Calculated properties

According to RPBE on rescaled r2SCAN geometries, a neutral Ta vacancy defect (VTa) in N6Ta5 (P63/mcm, No. 193) (the lowest of the inequivalent Ta sites, removed Ta referred to the pure element) (remark: not checked against measurements; the real crystal is probably full of vacancies, unlike this ideal one) has a defect formation enthalpy ΔHf of -0.22 eV.
According to RPBE on rescaled r2SCAN geometries, a neutral Mo vacancy defect (VMo) in MoSi2 (I4/mmm, No. 139) (removed Mo referred to the pure element) (remark: not checked against measurements; vacancy energies converge slowly with the cell's size in this crystal) has a defect formation enthalpy ΔHf of 3.62 eV.